a-Ga-Zn-O (Ga:Zn = 1:2) containing an O_i defect, at a site where it rests at charge 0 as a peroxide ion, with O bonded to Zn at 1.97 Å, Zn at 2.04 Å, Zn at 2.20 Å, and O bonded to Zn at 2.01 Å, Ga at 2.20 Å, Zn at 2.50 Å by HSE06 (remark: a learned potential made the glass; not checked against measurements, and a related check on crystals missed; a single hole may be bound too weakly; one site in one model) → transition level below conduction band (-1/-2) 1.58 eV, transition level above valence band (-1/-2) 1.22 eV
an O vacancy in amorphous In-Ga-Zn oxide (In:Ga:Zn = 2:1:2), mean over samples by HISS (remark: a learned potential made the glass; not checked against measurements) → transition level below conduction band (+2/0, between each charge's most stable site) -0.04 eV
interstitial H in a non-crystalline In-Ga-Sn mixed oxide (In:Ga:Sn = 4:1:1 by moles of metal), mean over samples by HSE06 (remark: a learned potential made the glass; not checked against measurements; the RPA puts such levels lower in energy) → transition level below conduction band (+1/-1, between each charge's most stable site, counting only the hydride at -1) -1.33 eV
α-quartz GeO2 [P3121], Mo on Ge's site by HSE06 (remark: less sure for a partly filled d or f shell; the host's gap may be too narrow) → transition level below conduction band (+1/0) 1.68 eV
cubic calcium fluoride (CaF$_{2}$) [Fm$\bar{3}$m, no. 225], P$_{\mathrm{Ca}}$ center by DD-RSH-CAM (remark: the host's gap may be too wide) → transition level below conduction band (+1/0) 4.32 eV
interstitial O in a non-crystalline In-Ga-Zn mixed oxide (In:Ga:Zn = 4:1:1 by moles of metal), at a site where it rests at charge 0 as a peroxide ion, with O bonded to Zn at 2.01 Å, In at 2.21 Å, In at 2.65 Å, and O bonded to In at 2.20 Å, In at 2.26 Å by HSE06 (relaxed in HSE06) (remark: a learned potential made the glass; not checked against measurements, and a related check on crystals missed; one site in one model; includes a lasting rearrangement of the glass) → transition level below conduction band (-1/-2) 0.99 eV, transition level above valence band (-1/-2) 1.36 eV
a-In-Ga-O (In:Ga = 1:5) containing an O_i defect, at a site where it rests at charge 0 as a peroxide ion, with O bonded to Ga at 1.86 Å, Ga at 2.35 Å, and O bonded to Ga at 2.04 Å, Ga at 2.19 Å, In at 2.32 Å by HISS (remark: a learned potential made the glass; not checked against measurements, and a related check on crystals missed; a single hole may be bound too weakly; one site in one model; includes a lasting rearrangement of the glass) → transition level below conduction band (0/-1) 1.35 eV, transition level below conduction band (-1/-2) 2.33 eV, transition level above valence band (0/-1) 2.92 eV, transition level above valence band (-1/-2) 1.94 eV
interstitial O$_{2}$ molecule in amorphous In-Ga-Zn oxide (In:Ga:Zn = 1:4:1), at a site beside a void where it rests at charge 0 as a triplet O2 molecule, with O bonded to no metal, and O bonded to In at 2.50 Å by HSE06 (remark: a learned potential made the glass; not checked against measurements, and a related check on crystals missed; one site in one model) → transition level below conduction band (0/-2) 0.90 eV, transition level below conduction band (0/-1) 1.01 eV, transition level below conduction band (-1/-2) 0.80 eV
substitutional chlorine impurity (Cl_O) in amorphous InGaZnO$_{4}$ prepared by melt quenching at 270 K/ps, at an O site originally bonded to Ga at 1.82 Å, Ga at 1.84 Å, In at 2.31 Å by HSE06 (remark: a learned potential made the glass; not checked against measurements; one site in one model; one of its charges may have a lower form; may include the glass's own relaxation; includes a lasting rearrangement of the glass) → transition level below conduction band (+1/-1) -0.30 eV
interstitial O in a non-crystalline In-Ga-Zn mixed oxide (In:Ga:Zn = 1:3:2 by moles of metal), at a site where it rests at charge 0 as a peroxide ion, with O bonded to Ga at 1.88 Å, Zn at 2.05 Å, and O bonded to Zn at 2.13 Å, In at 2.21 Å by r²SCAN (remark: a learned potential made the glass; not checked against measurements, and a related check on crystals missed; a single hole may be bound too weakly; one site in one model; includes a lasting rearrangement of the glass) → transition level below conduction band (0/-1) 0.58 eV, transition level below conduction band (-1/-2) 1.24 eV, transition level above valence band (0/-1) 1.05 eV, transition level above valence band (-1/-2) 0.39 eV
N_O defect in a-Ga-Zn-O (Ga/Zn = 5/1), at an O site originally bonded to Ga at 1.81 Å, Ga at 1.92 Å, Zn at 2.02 Å by r²SCAN (remark: a learned potential made the glass; not checked against measurements, and a related check on crystals missed; the RPA puts such levels lower in energy; one site in one model) → transition level below conduction band (+1/-1) 1.24 eV
molybdenite (molybdenum disulfide) [P6$_{3}$/mmc, no. 194], Ag$_{\mathrm{Mo}}$ center by HSE06 (remark: less sure for a partly filled d or f shell) → transition level below conduction band (0/-1) 0.82 eV
nitrogen substituting for oxygen in amorphous indium gallium zinc oxide (In:Ga:Zn = 2:3:1), at an O site originally bonded to Ga at 1.81 Å, Ga at 1.87 Å, In at 2.25 Å by HSE06 (relaxed in HSE06) (remark: a learned potential made the glass; not checked against measurements, and a related check on crystals missed; one site in one model) → transition level below conduction band (+1/0) 0.65 eV, transition level above valence band (+1/-1) 1.60 eV, transition level above valence band (+1/0) 1.99 eV
a-In-Ga-O (In:Ga = 2:1) containing an O_i defect, at a site where it rests at charge 0 as a peroxide ion, with O bonded to Ga at 1.92 Å, In at 2.18 Å, and O bonded to In at 2.15 Å, In at 2.26 Å by HISS (remark: a learned potential made the glass; not checked against measurements, and a related check on crystals missed; a single hole may be bound too weakly; one site in one model) → transition level below conduction band (0/-1) 0.71 eV, transition level below conduction band (-1/-2) 1.75 eV, transition level above valence band (0/-1) 2.66 eV, transition level above valence band (-1/-2) 1.62 eV